First-principles data

| Formula | Symmetry | System | Theory | Remark | Result | expt. |
|---|---|---|---|---|---|---|
| GaAlO2 | R-3m | +2.4% uniaxial strain along [1-100], other dimensions held | HSE | doubtful | calculated min. direct gap 0.952 eV | - |
| orthorhombic AgCNS | Pnnm | -3% biaxial strain in the (001) plane | GGA-PBEsol | - | calculated min. direct gap 2.092 eV | - |
| Al5P2AsSb2 | R3m | - | HSE | - | calculated min. direct gap 1.164 eV | - |
| InGaAl2N4 | R-3m | at 20 GPa | HSE | - | calculated min. direct gap 4.435 eV | - |
| wurtzite AlSb | - | -2.25% biaxial strain in the (0001) plane | mBJ | - | calculated min. direct gap 1.849 eV | unstrained AlSb (phase not stated): smallest direct gap = 2.2 eV (77 K) |
| Cl3InK | R3, rhombohedral | -0.5% biaxial strain in the (0001) plane | GW (G0W0 from HSE06) | - | calculated min. direct gap 4.912 eV | - |
| Cs2NaInH6 | Fm-3m | at 1.5 GPa | DFT-LDA | - | calculated min. direct gap 1.160 eV | - |
| GaN | P42/mnm, tetragonal | - | r2SCANh | - | calculated min. direct gap 3.027 eV | GaN (wurtzite, P63mc): band gap = 3.42 eV (300 K) |
| BeS2Zn | R3m, rhombohedral | +1.6% biaxial strain in the (0001) plane, other dimensions held | r²SCAN | - | calculated min. direct gap 3.771 eV | - |
| InAl2N3 | Imm2 | +0.5% biaxial strain in the (010) plane | r²SCAN | - | calculated min. direct gap 2.271 eV | - |
| In2Al3N5 | R3m | at 15 GPa | HSE | - | calculated min. direct gap 2.288 eV | - |
| AsB5N2P2 | Imm2, orthorhombic | - | HISS | - | calculated min. direct gap 2.117 eV | - |
| Ba2BiInS5 | Cmc21 | - | CAM-B3LYP | - | calculated min. direct gap 5.811 eV | - |
| BGa3P4 | Amm2, orthorhombic | - | GGA-PBEsol | - | calculated min. direct gap 0.800 eV | - |
| As2CaSrZn | Cmc21, orthorhombic | +0.8% biaxial strain in the (100) plane | DD-r2SCANH | - | calculated min. direct gap 1.607 eV | - |
| Ga2SSe2 | Cm, monoclinic | - | HSE | - | calculated min. direct gap 1.757 eV | - |
| CdGe2I6 | C2/m, monoclinic | - | HISS | - | calculated min. direct gap 3.222 eV | - |
| Ca3O6Sc2 | I4/mmm, tetragonal | at 6 GPa | HSE | - | calculated min. direct gap 4.543 eV | - |
| brownmillerite In2O5Sr2 | - | +1.6% uniaxial strain along [100] | HSE | - | calculated min. direct gap 2.257 eV | - |
| Ca2IrH5 | I4mm | - | HSE | - | calculated min. direct gap 1.596 eV | - |
| FH2K2Na | Cm, monoclinic | -1.2% biaxial strain in the (001) plane | HSE | - | calculated min. direct gap 4.651 eV | - |
| AlN8Sc6Y | Cmmm, orthorhombic | - | HSE | - | calculated min. direct gap 1.112 eV | - |
| 1T-Se2Sn | P-3m1, trigonal | - | revM11 | - | calculated min. direct gap 5.993 eV | smallest direct gap = 1.62 eV (CdI2 type, single crystal, 300 K, forbidden direct transitions, optical absorption edge) |
| ordered Ge0.4Si0.6 | Imm2, orthorhombic | - | HSE | - | calculated min. direct gap 0.931 eV | - |
| F3Li2Rb | Immm, orthorhombic | - | HSE | - | calculated min. direct gap 9.621 eV | - |
| ordered GaP0.25As0.5Sb0.25 | Pmm2, orthorhombic | - | HSE | - | calculated min. direct gap 1.110 eV | - |
| Zn2SSe | I-42d | +1% biaxial strain in the (110) plane, other dimensions held | DD-RSH-CAM | - | calculated min. direct gap 3.231 eV | - |
| CuSSeY | P3m1, trigonal | - | HSE | - | calculated min. direct gap 2.821 eV | - |
| ordered GaTe0.25S0.75 | P3m1, trigonal | - | HSE06+D3(BJ) | - | calculated min. direct gap 1.009 eV; hole effective mass (harmonic mean over directions) 0.260 m_e | - |
| BrTeTl3 | C2/m, monoclinic | +3% biaxial strain in the (100) plane, other dimensions held | GGA-PBEsol | - | calculated min. direct gap 0.556 eV | - |
| AgGaMgTe3 | Cm, monoclinic | - | DFT-LDA | doubtful: the gap is so narrow that the bands may be crossed or inverted | calculated min. direct gap 0.133 eV | - |
| HfPbGe2O8 | Pmmm | - | DD-RSH-CAM | - | calculated min. direct gap 3.273 eV | - |